reaction Al(Me-amd)(C2H5)* → Al(Me-amd)* + C2H5* on Al/Cu-terminated θ-CuAl2(101), Me-amd: N,N'-dimethylacetamidinate / r2SCAN+rVV10//rev-vdW-DF2 (remark: the same calculation in rev-vdW-DF2 missed its lab check) / energy barrier for the surface reaction from the adsorbed initial state: 0.61 eV
the reaction Si2H6* → 2 SiH3* on Si-terminated tetragonal MoSi2(112) precovered with 2.4 (CH3)3CN per nm², 1.65 nm² cell / optB88-vdW//rev-vdW-DF2 (remark: the same calculation in rev-vdW-DF2 missed its lab check on clean surfaces' barriers) / energy barrier for the surface reaction from the adsorbed initial state: 1.39 eV / Ea of the reverse step, with the products adsorbed apart as the reference: 2.04 eV / transition-state level on the energy profile, with the gas-phase reactant as zero: 0.93 eV
reaction Rh(CH2CHCHCH2)(Cp)* → Rh(CH2CHCHCH2)* + (Cp)* on Rh(111) precovered with 5.7 NH per nm², supercell area of 1.57 nm² / optB88-vdW//rev-vdW-DF2 (remark: the same calculation in rev-vdW-DF2 missed its lab check on clean surfaces' barriers; an adsorbate's ring lies on the surface, and has nearly left its metal; an adsorbed state may be short-lived) / energy barrier for the surface reaction from the adsorbed initial state: 0.08 eV
elementary step Mo((CH3)3CN)2(N(CH3)2)2(ads) → Mo((CH3)3CN)2(N(CH3)2)(ads) + N(CH3)2(ads) on CO-precovered Mo(321) (5.4 CO nm⁻²), supercell area of 1.67 nm² / optB88-vdW//rev-vdW-DF2 (remark: the same calculation in rev-vdW-DF2 missed its lab check on clean surfaces' barriers; the barrier may be far too high, as the path may not begin at the reactant's lowest pose) / energy barrier for the surface reaction from the adsorbed initial state: 0.67 eV / transition-state level on the energy profile, with the gas-phase reactant as zero: -2.85 eV / coverage-induced shift of the transition-state energy from its clean-surface value, both relative to the gas phase: 1.53 eV
the reaction Hf(CH3O)(MeCp)* → Hf(MeCp)* + CH3O* on Hf/N-terminated HfN(100) / optB88-vdW//rev-vdW-DF2 (remark: the same calculation in rev-vdW-DF2 missed its lab check) / energy barrier for the surface reaction from the adsorbed initial state: 1.65 eV
the reaction Co(CH2CHCH2)(CO)3* → Co(CO)3* + CH2CHCH2* on Co/Si-terminated CoSi2(110) / optB88-vdW//rev-vdW-DF2 (remark: the same calculation in rev-vdW-DF2 missed its lab check; an adsorbed state has a lower form, perhaps behind a barrier; the path may rise further; only an estimate, as no saddle converged; further bonds break past the saddle) / energy barrier for the surface reaction from the adsorbed initial state: 0.09 eV
the reaction AlHF2* → AlHF* + F* on Al-terminated Ni2Al3(10-11) / RPBE//rev-vdW-DF2 / energy barrier for the surface reaction from the adsorbed initial state: 0.48 eV / transition-state level on the energy profile, with the gas-phase reactant as zero: -1.34 eV
H abstraction from adsorbed SiH2OC(CH3)(CHC(CH3)(O)), giving SiHOC(CH3)(CHC(CH3)(O))* + H*, on Ir(100) / rev-vdW-DF2 (remark: this method missed its lab check; the saddle is mainly another motion than the bond's breaking) / energy barrier for the surface reaction from the adsorbed initial state: 0.25 eV
reaction Ti(cyclo[CCHCHCHCHCH])(C6H6)* → Ti(C6H6)* + cyclo[CCHCHCHCHCH]* on Si/Ti-terminated C54-TiSi2(131) (axes a < b < c) / r2SCAN+rVV10//rev-vdW-DF2 (remark: the same calculation in rev-vdW-DF2 missed its lab check) / energy barrier for the surface reaction from the adsorbed initial state: 0.83 eV
reaction Ru(PhEt)(chd)* → Ru(chd)* + PhEt* on Ru(10-15) precovered with 5.9 NH per nm², 1.69 nm² cell, PhEt: ethylbenzene, chd: 1,3-cyclohexadiene / rev-vdW-DF2 (remark: this method missed its lab check on clean surfaces' barriers; a bond is so stretched that an adsorbate may be little more than its pieces; the layer rearranges into a higher form than its reference, and a lower one may exist; an adsorbate's ring lies on the surface, and has nearly left its metal; it may split as it lands; the search may have missed a lower arrangement of the layer) / energy barrier for the surface reaction from the adsorbed initial state: 0.43 eV
dissociation AlH(Me-amd)* → AlH* + Me-amd* on the Co(0001) surface, Me-amd: N,N'-dimethylacetamidinate / rev-vdW-DF2 (remark: this method missed its lab check) / energy barrier for the surface reaction from the adsorbed initial state: 0.95 eV
the reaction AlH3(N(CH3)3)* → AlH2(N(CH3)3)* + H* on Al/Ir-terminated IrAl(110) precovered with 2.9 CH2CHCH2 per nm², 1.02 nm² cell / rev-vdW-DF2 (remark: this method missed its lab check on clean surfaces' barriers; a bond is so stretched that an adsorbate may be little more than its pieces; only an estimate, as no saddle converged) / energy barrier for the surface reaction from the adsorbed initial state: 0.45 eV
reaction Ru(dmbd)(CO)3* → Ru(CO)3* + dmbd* on Al-terminated RuAl(100) precovered with 16.1 H per nm², 1.61 nm² cell, dmbd: 2,3-dimethylbutadiene / rev-vdW-DF2 (remark: this method missed its lab check on clean surfaces' barriers; DFT didn't follow the whole path) / energy barrier for the surface reaction from the adsorbed initial state: 0.30 eV / transition-state level on the energy profile, with the gas-phase reactant as zero: -2.07 eV
reaction Al(CH3CH(CH2)CH3)(iPr-amd)* → Al(CH3CH(CH2)CH3)* + iPr-amd* on Al/Cu-terminated η2-CuAl(001) (axes b < c < a), iPr-amd: N,N'-diisopropylacetamidinate / optB88-vdW//rev-vdW-DF2 (remark: the same calculation in rev-vdW-DF2 missed its lab check) / energy barrier for the surface reaction from the adsorbed initial state: 1.01 eV
reaction SiCl4* → SiCl3* + Cl* on Si-terminated tetragonal WSi2(112) precovered with 4.8 CH3 per nm², supercell area of 1.24 nm² / optB88-vdW//rev-vdW-DF2 (remark: the same calculation in rev-vdW-DF2 missed its lab check on clean surfaces' barriers; only an estimate, as no saddle converged) / energy barrier for the surface reaction from the adsorbed initial state: 1.56 eV / transition-state level on the energy profile, with the gas-phase reactant as zero: 1.20 eV
the reaction SiCl3I* → SiCl3* + I* on Si/Ti-terminated Ti5Si3(0001) / optB88-vdW//rev-vdW-DF2 (remark: the same calculation in rev-vdW-DF2 missed its lab check; the program warned about an electronic state; it probably has a faster way to split) / energy barrier for the surface reaction from the adsorbed initial state: 0.26 eV / transition-state level on the energy profile, with the gas-phase reactant as zero: -2.35 eV
reaction CHC* → C2* + H* on Al-terminated D023-ZrAl3(110) / rev-vdW-DF2 (remark: this method missed its lab check) / energy barrier for the surface reaction from the adsorbed initial state: 0.90 eV
the reaction SiF(CH3)3* → SiF(CH3)2* + CH3* on Pt(111) / r2SCAN+rVV10//rev-vdW-DF2 (remark: the same calculation in rev-vdW-DF2 missed its lab check) / energy barrier for the surface reaction from the adsorbed initial state: 0.90 eV / transition-state level on the energy profile, with the gas-phase reactant as zero: 0.29 eV
reaction TiF4* → TiF3* + F* on Al-terminated γ-TiAl(110) precovered with 8.8 H per nm², supercell area of 1.37 nm² / optB88-vdW//rev-vdW-DF2 (remark: the same calculation in rev-vdW-DF2 missed its lab check on clean surfaces' barriers) / energy barrier for the surface reaction from the adsorbed initial state: 1.19 eV / transition-state level on the energy profile, with the gas-phase reactant as zero: -1.69 eV / coverage-induced shift of the transition-state energy from its clean-surface value, both relative to the gas phase: -0.11 eV
Al(C2H5)Cl2(a) → AlCl2(a) + C2H5(a) at the Al-terminated NiAl(100) surface / optB88-vdW//rev-vdW-DF2 (remark: the same calculation in rev-vdW-DF2 missed its lab check) / energy barrier for the surface reaction from the adsorbed initial state: 0.62 eV / transition-state level on the energy profile, with the gas-phase reactant as zero: -2.08 eV
AlI3* dissociation to AlI2* and I* on the Al/Sc-terminated Al3Sc(111) surface at a preadsorbed Br coverage of 7.7 nm⁻², supercell area of 1.16 nm² / optB88-vdW//rev-vdW-DF2 (remark: the same calculation in rev-vdW-DF2 missed its lab check on clean surfaces' barriers) / energy barrier for the surface reaction from the adsorbed initial state: 1.53 eV / transition-state level on the energy profile, with the gas-phase reactant as zero: 0.68 eV
reaction Ni(dmap)2* → Ni(dmap)* + dmap* on Ni/Si-terminated NiSi(111) precovered with 13.0 Si per nm², 1.54 nm² cell, dmap: 1-dimethylamino-2-propoxide / RPBE//rev-vdW-DF2 (remark: the search may have missed a lower arrangement of the layer) / energy barrier for the surface reaction from the adsorbed initial state: 0.35 eV / transition-state level on the energy profile, with the gas-phase reactant as zero: 0.10 eV
ZrF4(ads) → ZrF3(ads) + F(ads) on clean Si-terminated ZrSi2(021), axes c < a < b / RPBE//rev-vdW-DF2 (remark: an earlier saddle may be higher; only an estimate, as no saddle converged; the reactant is unbound in this method, so this means little; the top lies below the separated reactants or products) / energy barrier for the surface reaction from the adsorbed initial state: -0.10 eV
CH3NC(CH3)NCH2* → CH3NC(CH3)NCH* + H* on Cu(111) / rev-vdW-DF2 (remark: this method missed its lab check) / energy barrier for the surface reaction from the adsorbed initial state: 1.14 eV / transition-state level on the energy profile, with the gas-phase reactant as zero: -0.40 eV